Calculated properties

Formula  System  Theory  Remark  Result
O vacancy with added NH near the interface of SiO2 on the polar faces of 4H-SiC  0.7 Å into the amorphous SiO2 from interface 2, the C face, (000-1), of 4H-SiC against SiO2  DFT-HSE06  one site in one model; not checked against measurements  binding energy (positive if bound) relative to a free NH radical (charge +1 before and after) 5.91 eV; binding energy (positive if bound) relative to a free NH radical (charge 0 before and after) 4.90 eV; binding energy (positive if bound) relative to a free NH radical (Fermi level at the VBM of 4H-SiC) 5.25 eV; binding energy (positive if bound) relative to a free NH radical (Fermi level at mid-gap of 4H-SiC) 4.90 eV; binding energy (positive if bound) relative to a free NH radical (Fermi level at the CBM of 4H-SiC) 4.90 eV
regular Si-Si bond with added NH near the interface of SiO2 on relaxed Si0.25Ge0.75(001)  0.7 Å into the Si0.25Ge0.75 from interface 2  DFT-HSE06  one site in one model; a lower structure may be missing; not checked against measurements  binding energy (positive if bound) relative to a free NH radical (charge 0 before and after) 4.71 eV; binding energy (positive if bound) relative to a free NH radical (Fermi level at the VBM of Si0.25Ge0.75) 4.71 eV; binding energy (positive if bound) relative to a free NH radical (Fermi level at mid-gap of Si0.25Ge0.75) 4.71 eV; binding energy (positive if bound) relative to a free NH radical (Fermi level at the CBM of Si0.25Ge0.75) 4.71 eV
O vacancy with added NH near the interface of Al2O3 on Al0.25Ga0.75N(0001)  0.8 Å into the amorphous Al2O3 from interface 1, the Ga face, (0001), of Al0.25Ga0.75N against Al2O3  HISS  one site in one model; not checked against measurements  binding energy (positive if bound) relative to a free NH radical (charge +1 before and after) 3.87 eV; binding energy (positive if bound) relative to a free NH radical (charge 0 before and after) 6.09 eV; binding energy (positive if bound) relative to a free NH radical (Fermi level at the CBM of Al0.25Ga0.75N) 6.09 eV
O vacancy with added NH near the interface of SiO2 on Si(001) (model 2)  1.4 Å into the amorphous SiO2 from interface 1  DFT-r2SCAN  one site in one model; not checked against measurements  binding energy (positive if bound) relative to a free NH radical (charge 0 before and after) 5.83 eV; binding energy (positive if bound) relative to a free NH radical (Fermi level at the VBM of Si) 5.83 eV; binding energy (positive if bound) relative to a free NH radical (Fermi level at mid-gap of Si) 5.83 eV; binding energy (positive if bound) relative to a free NH radical (Fermi level at the CBM of Si) 5.83 eV